beta-gallium mononitride (+0.75% biaxial strain in the (001) plane) was studied in GGA-PBE, where its static dielectric constant equals 11. In the lab, unstrained GaN (zincblende, F-43m) shows a static permittivity of 9.3.

CsReS4 [I41/amd, #141] was studied in GGA-PBE, where its calculated band gap equals 1.2 eV.

A two-dimensional crystal of gallium(III) antimonide was studied in GGA-PBEsol (remark: doubtful), where its density of states within about 0.2 eV of the Fermi level equals 0.152 states/eV per atom.

Within GGA-PBE, Cd2Zn2S3Se [Pm] is found to have a bulk modulus of 56 GPa.